First-principles data

| Compound | Space group | System | Functional | Remark | Highest zone-center phonon [cm⁻¹] |
|---|---|---|---|---|---|
| SrMgIn2 | Fm-3m | - | SOGGA11 | without LO-TO splitting | 128 |
| Sr2SnO4 | Cmce | at 2.5 GPa | DFT (PBEsol) | without LO-TO splitting | 759 |
| Zr2S | P63/mmc | - | r2SCAN meta-GGA | without LO-TO splitting | 318 |
| SnGe | P-3m1 | at 2 GPa | vdW-DF3-opt1 | without LO-TO splitting | 242 |
| LaFe2Ge2 | I4/mmm | +1.6% uniaxial strain along [100] | DFT (PBEsol) | without LO-TO splitting | 318 |
| Cd3Hg2Se5 | R3m | under biaxial strain of -0.5% in the (10-10) plane | r2SCAN meta-GGA | without LO-TO splitting | 193 |
| C2H3AgClN | P21/m | - | HSE06+D3(BJ) | without LO-TO splitting | 3148 |
| InGaAsBi | P3m1 | - | AM05 | without LO-TO splitting | 235 |
| CaMgPd2Ge2 | P-3m1 | - | DFT (PBEsol) | without LO-TO splitting | 273 |
| HgZn3S2Se2 | Pm | +2% strain applied along the [100] axis | HSE06 hybrid DFT | without LO-TO splitting | 311 |
| ilmenite zinc metastannate | - | +3.6% strain applied along the [0001] axis | DFT (PBEsol) | without LO-TO splitting | 594 |
| Cd8S6TeSe | Pm | - | DFT (PBEsol) | without LO-TO splitting | 288 |
| La4Se3S3 | Pmc21 | - | DFT (PBEsol) | without LO-TO splitting | 274 |
| YSc3In2N6 | P2/m | - | SevenNet-0+D3(BJ) (machine-learned potential) | without LO-TO splitting | 589 |
| CdCu | P-6m2 | - | DFT (PBEsol) | without LO-TO splitting | 206 |
| Ba4ZnCd | Cmmm | - | PET-OMat-S (machine-learned potential) | without LO-TO splitting | 86 |
| ZrPtPdZn | Imm2 | - | r2SCAN meta-GGA | without LO-TO splitting | 188 |
| Hf2Ru6B | Fm-3m | - | DFT (PBEsol) | without LO-TO splitting | 608 |
| TlCl2Br | Cm | at 4.5 GPa | r2SCAN+D3(BJ) | without LO-TO splitting | 267 |
| NaAgAl2S4 | I-4 | under biaxial strain of +1% in the (001) plane | CHGNet 0.3.0 (machine-learned potential) | without LO-TO splitting | 351 |
| Li5CdCu4 | Cmmm | - | DFT (PBEsol) | without LO-TO splitting | 443 |
| InLa2Zn3Al4 | P-4m2 | - | DFT (PBEsol) | without LO-TO splitting | 337 |
| Cd2HgSe2Te | P3m1 | - | PET-MAD-S 1.6 (machine-learned potential) | without LO-TO splitting | 177 |
| Te3SeO8 | C2 | at 2 GPa | DFT (PBEsol) | without LO-TO splitting | 764 |
| Sc4PSe3 | Pm-3m | (111) biaxial strain, ε∥ = +2%, ε⊥ = 0 | PET-OMAD-S (machine-learned potential) | without LO-TO splitting | 274 |
| TiMoVCrC2 | P4mm | - | MACE-MPA-0 (machine-learned potential) | without LO-TO splitting | 721 |
| ZnIn2SiP4 | I-42m | - | MACE-MPA-0+D3(BJ) (machine-learned potential) | without LO-TO splitting | 421 |
| zeta′-Au5Sn | - | at 15 GPa | r2SCAN meta-GGA | without LO-TO splitting | 170 |
| TaIrRhAl | I-4m2 | - | DFT (PBEsol) | without LO-TO splitting | 316 |
| Ag2ZnGeS3Se | Cm | - | DFT (PBEsol) | without LO-TO splitting | 360 |
| Cd2MnS3 | P63mc | - | r2SCAN meta-GGA | not the ground state; without LO-TO splitting | 324 |
| In7P2As3Sb2 | R3m | -2.25% strain applied along the [1-100] axis | DFT (PBEsol) | without LO-TO splitting | 305 |